First-principles data

PbCd2SnTe4 (Pmmm, No. 47)
functional: SevenNet-l3i5 (machine-learned potential)
bulk modulus B0: 43 GPa

MgIn2GeN4 (I-42m, No. 121)
functional: PBEsol
bulk modulus B0: 144 GPa

AuZn2Pd (P4/mmm, No. 123)
functional: PET-MAD-S 1.6 (machine-learned potential)
remark: doubtful: it relaxed to a cell whose proportions differ from the given one's by over 8%
bulk modulus B0: 122 GPa

Fe2Pt2PdNi2 (C2/m, No. 12)
functional: PET-OMat-S (machine-learned potential)
bulk modulus B0: 85 GPa

PtCo8 (I4/mmm, No. 139)
functional: PET-OMat-S (machine-learned potential)
bulk modulus B0: 169 GPa

ScHfGa4 (F-43m, No. 216)
functional: PET-OMAD-S (machine-learned potential)
bulk modulus B0: 97 GPa

AgCu3Al6 (P3m1, No. 156)
functional: PBEsol
bulk modulus B0: 107 GPa

Os4FeGa5 (P4/mmm)
functional: PET-OMat-S (machine-learned potential)
bulk modulus B0: 188 GPa

Mg2Pt9Ni (P4/mmm)
functional: r2SCAN
bulk modulus B0: 223 GPa

PbNiO3 (Pm-3m, No. 221)
functional: HSE12s
bulk modulus B0: 198 GPa

Hf2Pt3Ni3 (Pmmm, No. 47)
functional: MACE-MPA-0 (machine-learned potential)
bulk modulus B0: 219 GPa

Ti4MnAu3 (P4/mmm)
functional: MACE-MPA-0 (machine-learned potential)
bulk modulus B0: 127 GPa